Calculated properties

Formula; Symmetry; System; Method; Result
Au5Sn; R32; -; DFT (PBEsol); lowest optical-branch frequency at the BZ center (negative for an imaginary mode) 41.69 1/cm
trigonal InGaAl4As6; No. 156; -; DFT (PBEsol); "lowest optical-branch frequency at the BZ center (negative for an imaginary mode) 34.14 1/cm; direction-averaged lattice contribution to the thermal conductivity at 300 K 19.34 W/m·K; κph(300 K) perpendicular to the c axis 23.90 W/m·K; Tr(κL)/3 at 300 K with zero isotopic mass variance 19.44 W/m·K"
tetragonal HfGaAs; No. 129; -; DFT (PBEsol); "lowest optical-branch frequency at the BZ center (negative for an imaginary mode) 59.03 1/cm; ρph(300 K) in the ab plane 27.62 μΩ·cm; phonon-limited resistivity along the c axis at 300 K 37.79 μΩ·cm; λ 0.947; 300 K electron mean free path 3.706 nm"
rhombohedral HfSe2; No. 166; -; rVV10; lowest optical-branch frequency at the BZ center (negative for an imaginary mode) 83.48 1/cm
trigonal Nb4CP2N; No. 164; -; PET-OMat-S (machine-learned potential); lowest optical-branch frequency at the BZ center (negative for an imaginary mode) 104.8 1/cm
tetragonal Ba3Sc2Cu2O5S2; No. 139; -2.25% [001] uniaxial strain; r2SCAN+D3(BJ)-ATM; "lowest optical-branch frequency at the BZ center (negative for an imaginary mode) 45.94 1/cm; average ε∞ 5.397; direction-averaged n(0) 2.323"
cubic V2CrFe; No. 225; -; MACE-MPA-0 (machine-learned potential); lowest optical-branch frequency at the BZ center (negative for an imaginary mode) 253.6 1/cm
Mg2CdO3; P-3m1; -; DFT (r2SCAN); "lowest optical-branch frequency at the BZ center (negative for an imaginary mode) 133.4 1/cm; direction-averaged lattice contribution to the thermal conductivity at 300 K 10.74 W/m·K; κph(300 K) perpendicular to the c axis 11.95 W/m·K; Tr(κL)/3 at 300 K with zero isotopic mass variance 11.10 W/m·K"